First-principles data

With r²SCAN, we obtain for ilmenite-type lithium tantalate a cohesion energy calculated with SO coupling of 6.41 eV per atom.

Calculations on hexagonal LaPt2 in P6/mmm, No. 191 with r²SCAN yield a cohesion energy calculated with SO coupling of 5.77 eV per atom.

With r²SCAN, we obtain for IrPtCu2 in R-3m a cohesion energy calculated with SO coupling of 4.88 eV per atom.

Calculations on tetragonal Na5LuW4O16 in I41/a, No. 88 with r²SCAN yield a cohesion energy calculated with SO coupling of 5.79 eV per atom.